Calculated properties

When V5Mo (space group P-3m1) is calculated with DFT-r2SCAN, the V_zz(Mo) is -4.20 ×10²¹ V/m², the (V_xx − V_yy)/V_zz at the Mo site is 0.00, the magnitude of e²qQ/h at the Mo site is 2.23 MHz and the highest pure quadrupole resonance frequency of molybdenum is 0.669 MHz. When Sc2Co2Ge (space group C2/c) is calculated with DFT-r2SCAN, the V_zz(Sc) is 2.67 ×10²¹ V/m², the (V_xx − V_yy)/V_zz at the Sc site is 0.89, the magnitude of e²qQ/h at the Sc site is 14.2 MHz, the highest pure quadrupole resonance frequency of scandium is 2.79 MHz, the V_zz(Co) is -1.45 ×10²¹ V/m² and the (V_xx − V_yy)/V_zz at the Co site is 0.20. We ran DFT-r2SCAN on LaRhPtGe2 (space group P4/nmm) and found that its V_zz(La) is 4.06 ×10²¹ V/m², its (V_xx − V_yy)/V_zz at the La site is 0.00, its magnitude of e²qQ/h at the La site is 20.2 MHz, its highest pure quadrupole resonance frequency of lanthanum is 4.33 MHz, its V_zz(Rh) is -0.89 ×10²¹ V/m² and its (V_xx − V_yy)/V_zz at the Rh site is 0.00. When C12H8Cl5NO (space group P-1) is calculated with r²SCAN+rVV10, the V_zz(O) is 15.3 ×10²¹ V/m², the (V_xx − V_yy)/V_zz at the O site is 0.67, the magnitude of e²qQ/h at the O site is 9.44 MHz, the highest pure quadrupole resonance frequency of oxygen is 2.64 MHz, the V_zz(N) is -7.30 ×10²¹ V/m² and the (V_xx − V_yy)/V_zz at the N site is 0.12. We ran DFT-r2SCAN on KBiTe2O8 (space group C2/c) and found that its V_zz(K) is 0.57 ×10²¹ V/m², its (V_xx − V_yy)/V_zz at the K site is 0.32, its magnitude of e²qQ/h at the K site is 0.829 MHz, its highest pure quadrupole resonance frequency of potassium is 0.421 MHz, its V_zz(Bi) is -8.92 ×10²¹ V/m² and its (V_xx − V_yy)/V_zz at the Bi site is 0.57. We ran DFT-r2SCAN on LaSi3 (space group Cmcm) and found that its V_zz(La) is 3.90 ×10²¹ V/m², its (V_xx − V_yy)/V_zz at the La site is 0.24, its magnitude of e²qQ/h at the La site is 19.4 MHz and its highest pure quadrupole resonance frequency of lanthanum is 4.14 MHz. When Co2PdSe4 (space group C2/m) is calculated with DFT-r2SCAN, the V_zz(Co) is 1.59 ×10²¹ V/m², the (V_xx − V_yy)/V_zz at the Co site is 0.54, the magnitude of e²qQ/h at the Co site is 16.2 MHz and the highest pure quadrupole resonance frequency of cobalt is 3.36 MHz. When TiTaMo (space group Cmcm) is calculated with DFT-r2SCAN, the V_zz(Ti) is 2.63 ×10²¹ V/m², the (V_xx − V_yy)/V_zz at the Ti site is 0.69, the magnitude of e²qQ/h at the Ti site is 15.7 MHz, the highest pure quadrupole resonance frequency of titanium is 3.20 MHz, the V_zz(Ta) is -6.28 ×10²¹ V/m² and the (V_xx − V_yy)/V_zz at the Ta site is 0.36.